Simulation summary

## Br8 Ga2 Na1 U1 (P2/m)
r2SCAN+rVV10 results
formation energy: -1.15 eV per atom

## germanium dioxide (GeO$_2$) (P3$_1$21, trigonal), $\mathrm{Pt_{i}}$ diffusion, α-quartz, q = +2
HSE06 results
migration barrier (along [0 0 1]): 1.11 eV

## BaPtGe (P213), (110) surface, ending in Ba over BaPtGe
r2SCAN results
surface energy: 0.84 J/m²

## CsTmZnSe$_3$ (Cmcm, orthorhombic), vacancy on the Se sublattice, Wyckoff site 8f, x = 0, y = 0.38, z = 0.56
r2SCAN+rVV10 with HSE06 band edges results
remark: further charges may be stable
unpaired electrons (charge +2): 0.00
unpaired electrons (charge +1): 1
unpaired electrons (charge 0): 0.00